| formula | symmetry | system | theory | remark | result |
|---|---|---|---|---|---|
| CdSiPAs | I212121 | - | DFT-HSE06 | - | theoretical E_gap 1.85 eV |
| AgAuO2 | #47 | in the AgCuO2 lattice | rMS-RPBEl | - | electronic DOS in a window of about ±0.2 eV centered on the Fermi energy 0.271 states/eV per atom; mean Fermi velocity ⟨vF⟩ 3.471 10⁵ m/s |
| GaLu2 | #139 | in the Y2Ga lattice | DFT-r2SCAN | - | (ρλ)_ab 15.01 10⁻¹⁶ Ω m²; ρ0 × λ (∥ c) 38.78 10⁻¹⁶ Ω m² |
| Ca4AlAs | P4/mmm | - | DFT-PBEsol | without LO-TO splitting | maximum zone-center phonon frequency (no LO-TO splitting) 234 cm-1 |
| NiTi3 | #123 | - | DFT-PBEsol | - | electronic DOS in a window of about ±0.2 eV centered on the Fermi energy 1.075 states/eV per atom; mean Fermi velocity ⟨vF⟩ 2.404 10⁵ m/s; direction-averaged ωp 3.682 eV; unscreened plasma energy in the basal plane 3.882 eV; c-axis Drude plasma frequency 3.244 eV; ρ0λ averaged over transport directions 11.07 10⁻¹⁶ Ω m² |
| AlGa3Sb4 | #38 | - | DFT (LDA) | - | maximum zone-centre vibrational frequency of the computational cell 328.9 cm-1 |
| Cu2Pt | #12 | - | optB88-vdW | - | heat of formation -0.12 eV/atom |
| AuPtRuV | #47 | +3% equibiaxial strain in (100), other strain components zero | r2SCAN+D3(BJ)-ATM | doubtful | magnetization M 0.06 Bohr magnetons per atom |
| Cd2Al2O5 | Ima2 | - | DFT-HSE06 | - | CBM effective mass 0.29 m₀ |
| BaCaGe4Ni2Ru2 | #21 | - | DFT (LDA) | - | heat of formation -0.50 eV/atom |
| Br2CdCs4Hg | #38 | - | optB88-vdW | - | electronic DOS in a window of about ±0.4 eV centered on the Fermi energy 0.467 states/eV per atom; ΔH_mix relative to Cs2HgBr (Cmcm) and Cs2CdBr (Cmcm) -0.879 meV per atom |
| BiHf2Ir2Sb | #115 | - | MACE-MPA-0 (machine-learned potential) | - | mean atomic volume 21.8 Å3/atom |
| AgAlCuZn | #216 | - | DFT (LDA) | - | heat of formation -0.09 eV/atom |
| Cd2Zn3SSe4 | Cm | - | MACE-MPA-0 (machine-learned potential) | - | heat of formation -0.69 eV/atom |
| Ca3La2 | #166 | under 2 GPa pressure | DFT-HSE06 | - | electronic DOS in a window of about ±0.2 eV centered on the Fermi energy 0.896 states/eV per atom |
| HfMgO6Y2 | #148 | - | DFT-HSE06 | - | theoretical minimum vertical band gap 6.193 eV |
| Al2NiTa | #123 | - | DFT-r2SCAN | - | heat of formation -0.50 eV/atom |
| CNbSnZr | #164 | - | DFT-PBEsol | - | mean atomic volume 16.5 Å3/atom |
| B2 AlRu | #221 | -3.6% strain along [001], no Poisson relaxation | DFT-r2SCAN | - | mean nearest-neighbour distance 2.552 Å; minimum first-shell distance around Ru 2.552 Å; longest Ru bond length in the first coordination shell 2.552 Å |
| CGa2V6 | #71 | - | DFT-r2SCAN | - | heat of formation -0.35 eV/atom |
| AgScZr2 | #99 | - | AM05 | - | mean atomic volume 20.9 Å3/atom |
| Cd3S2Te2Zn | #42 | - | DFT-r2SCAN | - | CBM effective mass 0.12 m₀ |
| CInLaN2O2 | #156 | - | DFT-PBEsol | doubtful: the cell is unstable against strain in DFT | elastic stiffness coefficient c11 113.1 GPa; elastic stiffness coefficient c12 132.8 GPa; elastic stiffness coefficient c13 89.72 GPa; elastic stiffness coefficient c33 199.5 GPa; elastic stiffness coefficient c44 14.18 GPa |
| AuPd3W2 | #25 | +2.4% strain applied along the [001] axis | CHGNet 0.3.0 (machine-learned potential) | - | minimum optical phonon frequency ω_min at the Γ point (imaginary modes negative) 42.00 cm-1 |
| Be2P3Pb2Sb | #5 | - | HISS+SOC | - | mean atomic volume 22.1 Å3/atom |
| 2H-S2V | - | - | DFT (LDA) | - | theoretical E_gap 0.00 eV |
| Ge7Si3 | #160 | +1.6% (11-20) biaxial strain | DFT-PBEsol | without LO-TO splitting | maximum zone-center phonon frequency (no LO-TO splitting) 447 cm-1 |
| CoRuTa | #194 | -1.5% strain applied along the [0001] axis | DFT-HSE06 | - | theoretical E_gap 0.00 eV |
| BiO8SbV2 | #3 | - | DFT-r2SCAN | doubtful: two programs disagree under PBEsol | static dielectric constant 25.1 |
| HgMg3O4 | #156 | - | WC | - | heat of formation -2.10 eV/atom |
| Au2GeS4Zn | #82 | - | mBJ | - | CBM effective mass 0.17 m₀ |
| Hf2OTi2 | #123 | +2% strain applied along the [110] axis | DFT-r2SCAN | - | mean transverse normal strain -0.409 % |